Calculated properties

Formula & System & Functional & Remark & Thermodynamic threshold (T = 0 K) [eV] \\
\hline
gas-phase dissociative electron attachment e⁻ + ZrCl(OMe) → Zr(OMe)⁻ + Cl & - & CCSD(T)//ωB97X-D3(BJ) & not checked against measurements; a ground state's spin is unsure & 4.66 \\
the gas-phase dissociative electron attachment e⁻ + WCl2Br2 → WCl2Br + Br⁻ & - & ωB97M-V//ωB97X-D3(BJ) & not checked against measurements & -0.11 \\
Cl-atom loss on electron ionization of gaseous TeCl(NCO) (products: Te(NCO)⁺ + Cl + 2 e⁻) & - & r2SCAN-D4//ωB97X-D3(BJ) & not checked against measurements & 11.19 \\
gas-phase dissociative electron attachment e⁻ + InH2Me → InHMe + H⁻ & - & ωB97M-V//ωB97X-D3(BJ) & not checked against measurements & 2.29 \\
gas-phase ion-pair dissociation e⁻ + GaCl(NH₂)₂ → Ga(NH₂)₂⁺ + Cl⁻ + e⁻ & - & B2GP-PLYP-D3(BJ)//ωB97X-D3(BJ) & not checked against measurements & 7.63 \\
gas-phase DEA reaction IrHF₃ + e⁻ → IrHF₂⁻ + F & - & CCSD(T)//ωB97X-D3(BJ) & not checked against measurements & 0.29 \\
gas-phase ion-pair dissociation e⁻ + CH₂FCl → CH₂Cl⁺ + F⁻ + e⁻ & - & CCSD(T)//ωB97X-D3(BJ) & not checked against measurements & 10.02 \\
the gas-phase dissociative ionization e⁻ + 1-C6H12 → CH2CHCH2CH2 + C2H5⁺ + 2 e⁻ & parent molecule: 1-hexene & r2SCAN-D4//ωB97X-D3(BJ) & - & 11.60 \\
gas-phase dissociative electron attachment e⁻ + Ni(CNMe) → Ni + CNMe⁻ (as loosely held pieces) & CNMe: methyl isocyanide & PBE0-D3(BJ)//ωB97X-D3(BJ) & not checked against measurements; the double hybrid and the other functionals disagree & 1.64 \\
electron-induced cleavage of a free CF₃SH molecule into neutral CF₃, the SH⁺ fragment ion and 2 outgoing electrons & parent molecule: trifluoromethanethiol & B2GP-PLYP-D3(BJ)//ωB97X-D3(BJ) & not checked against measurements & 13.44 \\
gas-phase dissociative electron attachment e⁻ + BBr3(SMe2) → BBr2(SMe2)⁻ (as loosely held pieces) + Br & - & r2SCAN-D4//ωB97X-D3(BJ) & not checked against measurements; a ground state's spin is unsure & 3.25 \\
the gas-phase dissociative ionization e⁻ + VH3 → VH2⁺ (rearranged) + H + 2 e⁻ & - & ωB97M-V//ωB97X-D3(BJ) & not checked against measurements & 9.02 \\
the gas-phase ion-pair formation e⁻ + GeCl(OH)3 → Ge(OH)3⁺ + Cl⁻ + e⁻ & - & PBE0-D3(BJ)//ωB97X-D3(BJ) & not checked against measurements & 8.25 \\
gas-phase dissociative electron attachment e⁻ + Zr(allyl)Cl3 → Zr(allyl)Cl2 + Cl⁻ & - & PBE0-D3(BJ)//ωB97X-D3(BJ) & not checked against measurements & 0.84 \\
gas-phase ion-pair formation e⁻ + BH(OMe) → BH⁻ + OCH3⁺ (rearranged) + e⁻ & - & B2GP-PLYP-D3(BJ)//ωB97X-D3(BJ) & not checked against measurements & 12.23 \\
TiF₂(NH₂) + F⁻ channel of DEA to gaseous TiF₃(NH₂) & - & PBE0-D3(BJ)//ωB97X-D3(BJ) & not checked against measurements & 2.42 \\